MgZn<sub>2</sub>O<sub>3</sub> [P3m1], (11-20) surface plane, 9.8 Å thick film by rigid-ion Morse (force field) → surface energy 1.28 J m-2
Rh<sub>2</sub>CoNi<sub>2</sub>Al<sub>5</sub> [C2/m], (100) surface plane, 5.9 Å thick film by DFT-PBEsol → surface energy 2.05 J m-2
monoclinic HfO<sub>2</sub>, (010) surface plane, 10.4 Å thick film by DFT-PBEsol (remark: doubtful: it includes the strain energy of another functional's geometry) → surface energy 2.93 J m-2
Cd<sub>2</sub>Zn<sub>2</sub>Se<sub>3</sub>Te [Cm], (010) surface plane, 4.2 Å thick film by DFT-PBEsol → surface energy 0.23 J m-2
rock-salt MgS [Fm-3m], (110) surface, 7.3 Å film by DFT-PBEsol → surface energy 0.97 J m-2
Cd2HgZn2S5 [R3m], (11-20) surface, 4.1 Å film by DFT-PBE → surface energy 0.21 J m-2
hcp Cu [P63/mmc], (0001) surface, 12.5 Å film by SCAN (remark: doubtful: it includes the strain energy of another functional's geometry) → surface energy 1.58 J m-2; vs experiment: Cu (Fm-3m): mean surface energy = 1.73 J/m²
TiMoN<sub>2</sub> [P-6m2], (11-20) surface plane, 4.3 Å thick film by DFT-PBE → surface energy 2.07 J m-2
hexagonal TaSi<sub>2</sub>, (0001) surface plane, 6.6 Å thick film by DFT-PBE (remark: doubtful: it includes the strain energy of another functional's geometry) → surface energy 2.38 J m-2
WAl<sub>2</sub> [Cmmm], (100) surface plane, 3.7 Å thick film by PET-OMat-S (machine-learned potential) → surface energy 1.71 J m-2
MgAu<sub>2</sub>PbSn<sub>2</sub> [R3m], (11-20) surface plane, 9.2 Å thick film by DFT-PBEsol → surface energy 0.71 J m-2
C54 TiSi2 [Fddd], (010) surface, 10.2 Å film by MACE-MPA-0 (machine-learned potential) → surface energy 2.00 J m-2
Au<sub>3</sub>AgIn [P3m1], (11-20) surface plane, 9.2 Å thick film by DFT-PBE → surface energy 0.64 J m-2
TiVGe<sub>4</sub> [F222], (110) surface plane, 8.6 Å thick film by DFT-PBEsol (remark: doubtful: it includes the strain energy of another functional's geometry) → surface energy 1.75 J m-2
Al5P2As3 [Imm2], (100) surface, 5.9 Å film by DFT-PBEsol → surface energy 0.93 J m-2
Cu<sub>3</sub>Al<sub>4</sub> [C2/m], (100) surface plane, 4.3 Å thick film by DFT-r2SCAN → surface energy 1.11 J m-2
Ca<sub>2</sub>PtZn [Amm2], (010) surface plane, 8.5 Å thick film by DFT-PBE → surface energy 0.69 J m-2
ZnGeAs2 [R3m], (11-20) surface, 8.0 Å film by PBE+D3(BJ) (remark: doubtful: it includes the strain energy of another functional's geometry) → surface energy 0.71 J m-2
rock-salt VC [Fm-3m], (001) surface, 12.5 Å film by DFT-PBE → surface energy 1.19 J m-2; vs experiment: VC (Fm-3m): mean surface energy = 1.35 J/m²
Ni<sub>2</sub>PAs [P-6m2], (11-20) surface plane, 7.0 Å thick film by DFT-PBEsol → surface energy 1.20 J m-2
ZrO<sub>2</sub> [P4<sub>2</sub>/nmc], (100) surface plane, 5.4 Å thick film by DFT (LDA) (remark: doubtful: it includes the strain energy of another functional's geometry) → surface energy 2.21 J m-2; vs experiment: ZrO2 (tetragonal, P42/nmc): mean surface energy = 0.9 J/m² (nanostructure, surface enthalpy, nanocrystalline samples, area from XRD crystallite size, oxide melt solution calorimetry)
IrPdSi2 [Pmn21], (100) surface, 7.0 Å film by SevenNet-0 (machine-learned potential) → surface energy 0.95 J m-2
PdCo<sub>2</sub> [P-3m1], (10-10) surface plane, 9.1 Å thick film by DFT-PBE → surface energy 1.85 J m-2
LiI [Fm-3m], (110) surface plane, 6.3 Å thick film by DFT (LDA) (remark: doubtful: it includes the strain energy of another functional's geometry) → surface energy 0.34 J m-2
Sr<sub>2</sub>HfSiO<sub>6</sub> [Fm-3m], (110) surface plane, 8.2 Å thick film by MACE-MPA-0 (machine-learned potential) → surface energy 2.23 J m-2
ZrSnS<sub>4</sub> [Imma], (110) surface plane, 5.1 Å thick film by SevenNet-l3i5 (machine-learned potential) → surface energy 0.34 J m-2
TaRu<sub>3</sub> [Pm-3m], (111) surface plane, 4.5 Å thick film by DFT-PBEsol → surface energy 2.60 J m-2
MgLiBi [F-43m], (110) surface, 9.3 Å film by PET-OMat-S (machine-learned potential) (remark: doubtful: the cells may differ in a second way, such as a distortion that only some of them made, so their differences needn't come from the stated change) → surface energy 0.01 J m-2
AuCu [P-6m2], (11-20) surface plane, 4.3 Å thick film by MACE-MPA-0 (machine-learned potential) → surface energy 0.94 J m-2
rutile SnO<sub>2</sub> [P4<sub>2</sub>/mnm], (001) surface plane, 8.1 Å thick film by optB86b-vdW (remark: doubtful: it includes the strain energy of another functional's geometry) → surface energy 2.24 J m-2
Pb<sub>4</sub>SnSe<sub>5</sub> [R-3m], (11-20) surface plane, 4.4 Å thick film by PET-OMAD-S (machine-learned potential) → surface energy 0.26 J m-2
Nb<sub>3</sub>N<sub>5</sub> [Cmcm], (001) surface plane, 15.5 Å thick film by DFT-PBE → surface energy 1.36 J m-2